{"compound": "dried amorphous SiO2, with strained, exposed Si and 1.4 free OH per nm²", "system": "surface O atom (bonded to Si, and to C of the adsorbate; 1.2 Å below the adsorbate-free surface's top heavy atom) beside reacted benzaldehyde (inserted into a surface Si-O bond), coverage 0.69 per nm²", "method": "HSE06 ΔSCF on r2SCAN+rVV10 geometries", "remark": "its lab check passed, but had no case like this; one small patch, and a learned potential made the glass; the surface is metastable, as it has a lower form; other products may be lower", "core-level O 1s binding energy (from the vacuum level of the adsorbate-free surface, calibrated to one measured line) [eV]": 537.78, "core-level O 1s binding-energy shift (relative to the substrate's own line) [eV]": -0.38}